{"compound": "palladium thiophosphate", "space_group": "P-3m1, no. 164", "method": "r2SCAN+rVV10", "rms displacement along one axis at 298 K (Pd) [Å]": 0.114, "rms displacement along one axis at 298 K (P) [Å]": 0.118, "rms displacement along one axis at 298 K (S) [Å]": 0.133}
{"compound": "Ag2MnSnS4", "space_group": "I-42m, no. 121", "method": "r²SCAN", "rms displacement along one axis at 298 K (Ag) [Å]": 0.194, "rms displacement along one axis at 298 K (Mn) [Å]": 0.132, "rms displacement along one axis at 298 K (Sn) [Å]": 0.113, "rms displacement along one axis at 298 K (S) [Å]": 0.132}
{"compound": "hexagonal lutetium(III) oxide", "method": "r²SCAN", "rms displacement along one axis at 298 K (Lu) [Å]": 0.071, "rms displacement along one axis at 298 K (O) [Å]": 0.087}
{"compound": "Ca6GeO8", "space_group": "Fm-3m, no. 225", "method": "r²SCAN", "rms displacement along one axis at 298 K (Ca) [Å]": 0.073, "rms displacement along one axis at 298 K (Ge) [Å]": 0.059, "rms displacement along one axis at 298 K (O) [Å]": 0.074}
{"compound": "BaAg2Hg2O4", "space_group": "P4/nbm", "method": "r²SCAN", "rms displacement along one axis at 298 K (Ag) [Å]": 0.144, "rms displacement along one axis at 298 K (Ba) [Å]": 0.106, "rms displacement along one axis at 298 K (Hg) [Å]": 0.106, "rms displacement along one axis at 298 K (O) [Å]": 0.125}
{"compound": "Rb6HgS4", "space_group": "P63mc, no. 186", "method": "r2SCAN+rVV10", "rms displacement along one axis at 298 K (Rb) [Å]": 0.162, "rms displacement along one axis at 298 K (Hg) [Å]": 0.138, "rms displacement along one axis at 298 K (S) [Å]": 0.142}
{"compound": "buetschliite-type K2Mn(SeO3)2", "method": "r2SCAN+U", "rms displacement along one axis at 298 K (K) [Å]": 0.142, "rms displacement along one axis at 298 K (Mn) [Å]": 0.097, "rms displacement along one axis at 298 K (Se) [Å]": 0.093, "rms displacement along one axis at 298 K (O) [Å]": 0.128}
{"compound": "Ag6SiO4(SeO4)", "space_group": "I41/amd, no. 141", "method": "r²SCAN", "rms displacement along one axis at 298 K (Ag) [Å]": 0.116, "rms displacement along one axis at 298 K (Si) [Å]": 0.086, "rms displacement along one axis at 298 K (Se) [Å]": 0.089, "rms displacement along one axis at 298 K (O) [Å]": 0.119}
{"compound": "Heusler Pd2MnAl", "space_group": "Fm-3m", "method": "r²SCAN", "rms displacement along one axis at 298 K (Pd) [Å]": 0.093, "rms displacement along one axis at 298 K (Mn) [Å]": 0.087, "rms displacement along one axis at 298 K (Al) [Å]": 0.091}
{"compound": "Mn3Ni2", "space_group": "P4/mmm", "method": "r²SCAN", "rms displacement along one axis at 298 K (Mn) [Å]": 0.074, "rms displacement along one axis at 298 K (Ni) [Å]": 0.070}
{"compound": "rutile-type manganese difluoride", "method": "r2SCAN+U", "rms displacement along one axis at 298 K (Mn) [Å]": 0.095, "rms displacement along one axis at 298 K (F) [Å]": 0.123}
{"compound": "Rb2MgTe2", "space_group": "Ibam", "method": "r2SCAN+rVV10", "rms displacement along one axis at 298 K (Rb) [Å]": 0.177, "rms displacement along one axis at 298 K (Mg) [Å]": 0.146, "rms displacement along one axis at 298 K (Te) [Å]": 0.157}
{"compound": "MgMn2F6", "space_group": "R-3, no. 148", "method": "r2SCAN+U", "rms displacement along one axis at 298 K (Mg) [Å]": 0.118, "rms displacement along one axis at 298 K (Mn) [Å]": 0.119, "rms displacement along one axis at 298 K (F) [Å]": 0.136}
{"compound": "Cu4P3Se4", "space_group": "P-1", "method": "r²SCAN", "rms displacement along one axis at 298 K (Cu) [Å]": 0.155, "rms displacement along one axis at 298 K (P) [Å]": 0.094, "rms displacement along one axis at 298 K (Se) [Å]": 0.106}
{"compound": "LiNdTiO4", "space_group": "P4/nmm, no. 129", "method": "r²SCAN", "rms displacement along one axis at 298 K (Li) [Å]": 0.114, "rms displacement along one axis at 298 K (Nd) [Å]": 0.070, "rms displacement along one axis at 298 K (Ti) [Å]": 0.064, "rms displacement along one axis at 298 K (O) [Å]": 0.088}
{"compound": "Tl2TcF6", "space_group": "P-3m1, no. 164", "method": "r²SCAN", "rms displacement along one axis at 298 K (Tl) [Å]": 0.169, "rms displacement along one axis at 298 K (Tc) [Å]": 0.117, "rms displacement along one axis at 298 K (F) [Å]": 0.168}